Calculated properties

1. clean Si(001)-2×1, band of the antisymmetric stretch of H bonded to two Si (one mode per cell) at the reacting site after the step Si2H6(g) → Si2H5* + H* (at the two atoms of one dimer (bare Si and bare Si)), 2.4 nm² cell: GGA-PBEsol (remark: the product may have lower forms) harmonic vibrational frequency 1724 cm-1
2. ZrN (Fm-3m), interstitial Zn: r²SCAN (remark: not checked against measurements; it pushes an atom of N off its site) Zn defect formation energy (reference: elemental bulk Zn) 7.92 eV
3. Co(acac) adsorbed on Si-terminated CoSi2(111), acac: acetylacetonate: RPBE//rev-vdW-DF2 (remark: the same calculation in rev-vdW-DF2 missed its lab check) formation energy (reference phases: Co(s), CH4(g), H2O(g), H2(g)) 6.06 eV
4. one Mo atom on free-standing monolayer 1T-HfSe2 with two Se vacancies, one in each face and as close as they can be: RPBE on r2SCAN+rVV10 geometries (remark: the same calculation in r2SCAN+rVV10 missed its lab check; includes a lasting relaxation of the sheet; the empty opening is metastable) depth of the deepest binding site below the free-atom energy (positive if bound) 3.43 eV, energy at the most stable site relative to an adatom on the pristine sheet -0.59 eV
5. the gas-phase oxidative addition Rh(CH2CHCH2)(CO)2 + H2 → RhH2(CH2CHCH2)(CO)2: transition-state theory with Eckart tunneling on ωB97M-V//ωB97X-D3(BJ) (remark: this method missed its lab check on rates; may be far slower at low pressure) log10 P_rxn (per collision, T = 100 °C, high-pressure limit) -9.5, log10 P_rxn (per collision, T = 200 °C, high-pressure limit) -8.2, log10 P_rxn (per collision, T = 300 °C, high-pressure limit) -7.3, log10 P_rxn (per collision, T = 400 °C, high-pressure limit) -6.8
6. amorphous Si3N4 with 4.3 NH2 and 4.3 NH per 100 Å² of surface, reaction C4H7O2* + H2 → nPrCOOH + H* at a full inhibitor layer of butanoic acid (bound by nPrCOOH + NH2* → C4H7O2* + NH3; 4.3 per nm²), 1.16 nm² periodic slab model: r2SCAN+rVV10 (remark: its edge-sharing tetrahedra may be unusually reactive; one patch of a glass that a learned potential made; the slab has a lower form) d(H–Si) of the new bond in the product 1.48 Å
7. the Σ29 (730)[001] symmetric tilt grain boundary in fcc Rh: LAK + Landauer transport (remark: the same calculation in r2SCAN missed its lab check) AR 0.443 fΩ m², mean probability of electron backscattering at the interface 51.3 %, ballistic Landauer conductance per unit area 1.158 ×10¹⁵ S/m²
8. reaction C2H6* → 2 CH3* on Si-terminated C54-TiSi2(111): RPBE//rev-vdW-DF2 saddle-point energy with respect to the gaseous reactant 2.78 eV